r2SCAN gives Rh on Cu's site at the intrinsic stacking fault on (111) in Cu [Fm-3m] (remark: this method missed its lab check) a change in fault energy per 1% of sites, estimated for a dilute random solid solution of 0.7 mJ/m².

r2SCAN gives substitutional Ca solute on the Ru site at a coherent (111) twin boundary in Ru (ruthenium) [#225] (remark: this method missed its lab check; the reference site may not be converged) a change in fault energy per 1% of sites, estimated for a dilute random solid solution of 7.7 mJ/m².

r2SCAN predicts that Mn_Pt at the ISF on the (111) plane in Pt (platinum) [#225] (remark: this method missed its lab check) has a change in fault energy per 1% of sites, estimated for a dilute random solid solution of -4.3 mJ/m².